| Crystal | Symmetry | System | Functional | Remark | Result |
|---|---|---|---|---|---|
| tetragonal BeP4Si2Zn | I-4, No. 82 | Al-for-Be substitution | hybrid DFT (HSE06) | - | transition level above valence band (+1/0) 1.92 eV; transition level below conduction band (+1/0) 0.05 eV |
| monoclinic Se2TeZn3 | Cc, No. 9 | F-for-Se substitution, 4a site at (0.39, 0.25, 0.63) | hybrid DFT (HSE06) | - | transition level above valence band (+1/-1) 1.69 eV; transition level below conduction band (+1/-1) 0.58 eV |
| rhombohedral DyNaSe2 | R-3m, No. 166 | Mg-for-Na substitution | hybrid DFT (HSE06) | 4f levels left out | transition level above valence band (+1/0) 2.58 eV; transition level below conduction band (+1/0) 0.04 eV |
| tetragonal Ag2GeHgS4 | I-42m, No. 121 | Ge antisite on the Hg site | r2SCAN with HSE06 band edges | further charges may be stable | transition level above valence band (+2/0) 0.58 eV; transition level below conduction band (+2/0) 0.64 eV |
| cubic Hg3MgSe4 | P-43m, No. 215 | interstitial Hg | r2SCAN+rVV10 with HSE06 band edges | further charges may be stable | transition level above valence band (+2/+1) 0.75 eV; transition level below conduction band (+2/+1) 0.01 eV; transition level above valence band (+1/0) 0.76 eV; transition level below conduction band (+1/0) 0.00 eV |
| luzonite-type InGa3P4 | P-43m | P on In's site | hybrid DFT (HSE06) | further charges may be stable | transition level above valence band (+2/0) 1.25 eV; transition level below conduction band (+2/0) 0.79 eV; transition level above valence band (0/-1) 2.04 eV; transition level below conduction band (0/-1) 0.00 eV |
| CsK2Sb | Fm-3m | interstitial H | r2SCAN+rVV10 with HSE06 band edges | further charges may be stable | transition level above valence band (+1/-1) 1.24 eV; transition level below conduction band (+1/-1) 0.53 eV |
| scheelite CaO4W | - | Gd-for-Ca substitution | r2SCAN with HSE06 band edges | further charges may be stable; 4f levels left out | transition level above valence band (+1/0) 4.44 eV; transition level below conduction band (+1/0) 1.24 eV |
| orthorhombic Be2S3Zn | Fdd2, No. 43 | interstitial Be | r2SCAN with HSE06 band edges | - | transition level above valence band (-1/-2) 3.59 eV; transition level below conduction band (-1/-2) 0.51 eV |
| tetragonal AsCuGa2Se2 | I-4m2, No. 119 | H interstitial | r2SCAN with HSE06 band edges | further charges may be stable | transition level above valence band (+1/-1) 0.83 eV; transition level below conduction band (+1/-1) 0.05 eV |
| fluorite CaF2 | - | O-for-F substitution next to an Y-for-Ca substitution | hybrid DFT (HSE06) | the host may rearrange around O_F–Y_Ca(+2) | transition level above valence band (+2/+1) 1.65 eV; transition level below conduction band (+2/+1) 7.80 eV |
| IrPTe | Pbca | Ge on P's site | r2SCAN with HSE06 band edges | - | transition level above valence band (0/-1) 0.02 eV; transition level below conduction band (0/-1) 1.51 eV |